First-principles data

LDA predicts that monoclinic HfO2, space group P21/c, doped with magnesium (3.12% of cation sites) and containing 1.56% compensating oxygen vacancies (epitaxially strained to the (111) plane of the polar phase at -1% biaxial strain, in its own lowest-energy orientation, single Hf31MgO63 SQS) (remark: not checked against measurements; the monoclinic phase is strongly distorted) has a relative energy (polar Pca2_1 film = 0) of 39.4 meV per formula unit.
r2SCAN+rVV10 predicts that polar orthorhombic (Pca21) ZrO2 with Ca on 3.12% of the cation sites and compensating vacancies on 1.56% of the O sites (epitaxially strained to the (001) plane of the polar phase at -3% biaxial strain, in its own lowest-energy orientation, single Zr31CaO63 SQS) (remark: not checked against measurements) has a relative energy (polar Pca2_1 film = 0) of -61.4 meV per formula unit.